a free-standing (10-10) film of 6 cation layers cut from wurtzite (P63mc) AlN, 2×1 cell, with 1 H2O taken up on each face per 31 Å² cell by one-shot HSE06 on r²SCAN+rVV10 orbitals and geometries (remark: this method missed its lab check; sensitive to the arrangement of H; the k-mesh can miss a band edge) => average bulk-referenced IP of the two surfaces 5.31 eV
β-Si₃N₄(0001) slab terminated by 6.0 NH₂ and 6.0 NH per square nanometer of surface, C atom (in C2H6In; bonded to 3 H and In; one of 2 alike) of the adsorbed product of the step N-H* + InMe3 → N-InMe2* + CH4, surface coverage 0.67 nm⁻² by r²SCAN on r²SCAN+rVV10 geometries (remark: the product may have lower forms) => Bader atomic charge q(C) in the electronic ground state -0.37 e, QTAIM charge of C in the presence of the core hole, including the hole's charge -1.18 e, screening electrons gained by the adsorbate with the core hole (Bader count, which overstates charge transfer) 0.18, spread of initial-state C 1s binding-energy shifts over like sites (maximum minus minimum) 0.10 eV
a-InGaZnO₄ (cooling rate 270 K/ps), In atom (bonded to 6 O; 3.87 Å from the defect) at an O vacancy (charge +2; the missing O was bonded to 1 In and 3 Zn; nearest metals Zn at 1.9 Å, Zn at 2.1 Å, In at 2.6 Å, Zn at 2.9 Å and Ga at 3.3 Å) by r2SCAN meta-GGA (remark: such values missed their lab check, which had only other elements; a learned potential made the glass; includes a lasting rearrangement of the glass) => C_Q(¹¹⁵In) 261 MHz, electric field gradient asymmetry parameter 0.32
amorphous SiO₂ with 4.1 OH/nm², reaction PH3 → PH2* + H* (with the H going to the surface's O, opening one of the surface's Si-O bonds), 1.45 nm² periodic slab, gas held at 10 Pa by transition-state theory on HSE06-D3(BJ)//r²SCAN+rVV10 (remark: r2SCAN+rVV10 missed its lab check on sticking probabilities; one patch of a glass that a learned potential made; the product can fall back, so it assumes a further step that takes 1 s; the slab has a lower form) => log10(r_net / s⁻¹) per site at 150 °C, competing reactions neglected -20.8, log10(r_net / s⁻¹) per site at 250 °C, competing reactions neglected -18.1, log10(r_net / s⁻¹) per site at 350 °C, competing reactions neglected -17.0, log10(r_net / s⁻¹) per site at 450 °C, competing reactions neglected -16.1
gas-phase dissociative ionization e⁻ + EtCOMe → CH3CH2C(O)CH2 + H⁺ + 2 e⁻, parent molecule: 2-butanone by ωB97M-V//ωB97X-D3(BJ) => thermochemical threshold at 0 K 17.53 eV
NH adsorbed on Ru(0001), slab area 1.02 × 10⁻¹⁴ cm² per cell by optB88-vdW//rev-vdW-DF2 => E_form per adsorbate (mean, 13.8 nm⁻², reference states NH₃(g), H₂(g)) -0.08 eV, E_form per adsorbate (mean, 15.7 nm⁻², reference states NH₃(g), H₂(g)) 0.12 eV
amorphous HfO2 with 6.7 F per nm², reaction HfCl* + F* + SiCl4(g) → HfCl2* + SiFCl3(g) at a top Hf atom (originally bonded to 5 F and 1 O), 1.19 nm² cell by rev-vdW-DF2//r²SCAN+rVV10 (remark: not checked against measurements; a state may be metastable; one patch of a glass that a learned potential made; the surface is metastable, as it has a lower form) => energy of reaction for ligand uptake -0.22 eV
gaseous [MnCl2]2 by PBE0-D3(BJ) (remark: a ground state's spin is unsure) => energy of the undecet relative to the singlet 6.0 kJ/mol